| Formula | Space group | Case | Theory | Remark | Energy of substitution [eV] |
|---|---|---|---|---|---|
| orthorhombic ordered MgS₀.₂₅Te₀.₇₅ | Pmn2₁, no. 31 | As atom occupying a S lattice site, 1 in 4 | DFT (PBEsol) | - | 3.18 |
| trigonal GaCoY | P31m, no. 157 | Al atom occupying a Ga lattice site, 1 in 9 | PET-OMAD-S (machine-learned potential) | - | 0.06 |
| W | Pm-3n | Fe substituting for W (12-fold site), 1 in 32 | r2SCAN meta-GGA | - | 0.54 |
| rhombohedral LaGaO3 | R-3c | V substituting for Ga, 1 in 8 | r²SCAN+D3(BJ)-ATM | doubtful: it includes the strain energy of another functional's geometry | -1.21 |
| monoclinic SnZrS₂Se₂ | C2/m, no. 12 | Bi atom occupying a Se lattice site (next to 1 Sn and 2 Zr), 1 in 8 | rVV10 | - | 0.45 |
| hexagonal ordered Sr₀.₅Ca₀.₅Pd₂Sn | P6̄m2, no. 187 | Ba atom occupying a Ca lattice site, 1 in 4 | HSE06 hybrid DFT | doubtful: it includes the strain energy of another functional's geometry | 0.37 |
| tetragonal ordered Sc₀.₂Al₀.₈N | I4̄m2, no. 119 | Sr atom occupying a Sc lattice site, 1 in 5 | DFT (PBEsol) | - | 4.98 |
| LaVO3 | Pnma | Br substituting for O (5-fold site), 1 in 24 | vdW-DF-cx | not the ground state; doubtful: it includes the strain energy of another functional's geometry | 6.28 |
| rock-salt ZrC | Fm-3m | Cd substituting for Zr, 1 in 16 | DFT (PBEsol) | - | 6.74 |
| monoclinic AlZr₆C₄ | P2₁/m, no. 11 | Pb atom occupying an Al lattice site, 1 in 4 | r2SCAN meta-GGA | - | 0.14 |
| orthorhombic Y₄C₅ | Pbam, no. 55 | Ge atom occupying a C lattice site (site 3 of 3), 1 in 20 | DFT (PBEsol) | - | 1.92 |
| monoclinic BiNa₂SbO₄ | C2, no. 5 | F atom occupying an O lattice site (3-fold site), 1 in 16 | HSE06 hybrid DFT | doubtful: it includes the strain energy of another functional's geometry | -0.37 |
| CuAu-ordered InCuS₂ | - | Na atom occupying an In lattice site, 1 in 8 | rMS-RPBEl | doubtful: it includes the strain energy of another functional's geometry | 0.13 |
| tetragonal Ni₂PtFe₉ | P4/mmm, no. 123 | Ag atom occupying a Fe lattice site (next to 8 Fe), 1 in 18 | PET-OMat-S (machine-learned potential) | - | 1.17 |
| Ba3InSe4Br | Fmmm | I substituting for Br, 1 in 4 | MACE-MPA-0+D3(BJ) (machine-learned potential) | - | 0.77 |
| 1T-HfTe₂ | P3̄m1, no. 164 | Cd atom occupying a Hf lattice site, 1 in 9 | HSE06+D3(BJ) | - | 3.26 |